First-principles data

compound	symmetry	system	expt.	theory	remark	result
CaPdNiGa2	I-4m2	at 2.5 GPa	-	DFT-r2SCAN	-	DOS within ~0.2 eV of EF 0.494 states/eV per atom
Ga4AlN2As3	R3m	-	-	DFT (LDA)	-	formation enthalpy -0.35 eV/atom
Fe-Co-Ir compound Fe13CoIr2	P4/mmm	-	-	DFT-PBEsol	-	C13 162.1 GPa; C33 273.3 GPa; C44 127.9 GPa; highest spin moment of any atom 2.543 μB; Poisson's ratio (Hill) 0.295; speed of sound (longitudinal, polycrystalline) 5.640 km/s
β-beryllium oxide	-	-	BeO (P63mc): band gap = 10.6 eV	DFT-PBEsol	-	calculated smallest direct gap 7.087 eV
Sc-Pd-Al compound ScPd5Al4	P4/mmm	-	-	rev-vdW-DF2	doubtful: it includes the strain energy of another functional's geometry	formation enthalpy -0.88 eV/atom
Ge3S2Te4	P3m1	+0.5% biaxial strain in the (0001) plane	-	rev-vdW-DF2	-	average volume per atom 25.1 Å³ per atom
Mn-Pt-Au compound Mn5Pt4Au	P4/mmm	spins alternating (100) planes	-	DFT-HSE06	-	net magnetization 0.00 μB/atom
Lu-Ir-Al compound LuIrAl	P-62m	-	-	TM	-	DOS within ~0.2 eV of EF 0.596 states/eV per atom
CaZn2O3 (calcium zinc oxide)	Immm	-	-	DFT-HSE06	-	mass per unit volume 5.233 g/cm3; ⟨dNN⟩ 2.064 Å; lattice parameter along the a axis 3.168 Å; b-axis length 4.253 Å; c-axis length 10.30 Å; mean Ca-site bond distance (CN = 8) 2.575 Å
Rb2CsRuF6 (rubidium cesium ruthenium fluoride)	Fm-3m	-	-	PBEsol+DMFT	-	largest screened d-shell local moment in the paramagnetic phase 0.961 μB; maximum equal-time d-shell moment 1.232 μB
GaAl2N3 (gallium aluminum nitride)	P3m1	-	-	DFT-PBEsol	-	mass per unit volume 4.256 g/cm3; ⟨dNN⟩ 1.901 Å; lattice parameter along the a axis 3.124 Å; c-axis length 7.650 Å; mean N-site bond distance (CN = 4) 1.913 Å
Co-Pt-Fe compound Co4PtFe4	I4/mmm	-	-	DFT-PBEsol	-	DOS within ~0.2 eV of EF 0.884 states/eV per atom; spin polarization around the Fermi energy -41.22 %; highest spin moment of any atom 2.531 μB
Ta-Ni-Al compound TaNi4Al5	P4/mmm	+1% biaxial strain in the (001) plane	-	DFT-PBEsol	-	average volume per atom 12.7 Å³ per atom
Sn13C	I-4m2	-	-	DFT-r2SCAN	-	average volume per atom 32.2 Å³ per atom
Ni2AgCu2Al5	C2/m	-	-	DFT-r2SCAN	-	formation enthalpy -0.36 eV/atom
C11b Cr2Al	I4/mmm	+0.5% uniaxial strain along [001]	-	r²SCAN+rVV10	-	average volume per atom 12.2 Å³ per atom
V4MoGe3 (vanadium molybdenum germanide)	I4/mcm	-	-	DFT-r2SCAN	-	average volume per atom 14.0 Å³ per atom
Al2TaC2 (aluminum tantalum carbide)	Imm2	-	-	DFT-r2SCAN	-	DOS within ~0.4 eV of EF 0.344 states/eV per atom; energy relative to the ordered C2/c structure 16.06 meV/atom
V3Te2Se2	C2/m	spins alternating (010) planes	-	DFT-PBEsol	-	net magnetization 0.00 μB/atom
Sn3Ge2SiN8	R3m	-	-	DFT-HSE06	-	lattice parameter along the a axis 6.035 Å; c-axis length 14.76 Å; mass per unit volume 6.865 g/cm3; ⟨dNN⟩ 1.923 Å; distance from silicon to the closest atom in its first coordination shell 1.781 Å; maximum first-shell Si–neighbour separation r_max 1.848 Å
MnRhNiAl	Pmmm	on the lattice of MnRhNiGa	-	DFT-HSE06	-	net magnetization 1.21 μB/atom
Ni-Ag-Ru compound NiAgRu3	Cm	-	-	DFT-PBEsol	-	mean Ru-site bond distance (CN = 12) 2.661 Å
In2PdBr4Cl2	I4/mmm	-	-	SevenNet-0 (machine-learned potential)	-	average volume per atom 29.6 Å³ per atom
Lu3Se2S	Immm	-	-	PET-MAD-S 1.6 (machine-learned potential)	-	Hill shear modulus 47.92 GPa; E_VRH 123.0 GPa; Poisson's ratio (Hill) 0.284; speed of sound (longitudinal, polycrystalline) 4.129 km/s; transverse wave speed cT in a polycrystalline solid 2.269 km/s; elastic-constant Debye temperature TD 271.9 K